Computed values

Task: estimate the r2SCAN meta-GGA result for Nb5WOs2(001) surface (space group P-4m2).
Answer: surface energy 2.96 J/m²

Q: What does HSE06 hybrid DFT give for KNbTe2 (space group Cm)?
A: The calculated bandgap energy is 1.02 eV.